{"formula": "tetragonal Ti2N", "sg": "P4_2/mnm, No. 136", "case": "diffusion of interstitial argon, highest-energy transition state of 3D migration, Ar with 6 Ti and 6 N neighbors, host N off-site", "xc": "r2SCAN meta-GGA", "minimum Ar-Ti distance [angstrom]": 2.30, "minimum Ar-N distance [angstrom]": 2.50, "distance from Ar to the nearest occupied ideal Ti lattice site [angstrom]": 1.70, "distance from Ar to the nearest N vacancy [angstrom]": 2.5}